DFT results

In3Ga3As5Sb in Cm, +1.5% uniaxial strain along [010] by LDA -> elastic strain energy 1.589 meV per atom, uniaxial stress σ (positive in tension) 1.283 GPa
brownmillerite Sr2In2O5 in Ima2, -0.8% axial strain in the [100] direction by MACE-MPA-0 (machine-learned potential) -> elastic strain energy 0.288 meV per atom, uniaxial stress σ (positive in tension) -0.708 GPa
SrY2Si2 in P4mm, -1% axial strain in the [001] direction by GGA-PBE -> elastic strain energy 0.252 meV per atom, uniaxial stress σ (positive in tension) -0.166 GPa
YCuTe2 in P3m1, ε_biax = +1.2% in the (10-10) plane by LDA -> elastic strain energy 2.421 meV per atom, direction-averaged in-plane stress σ_ip (positive for tension) 1.211 GPa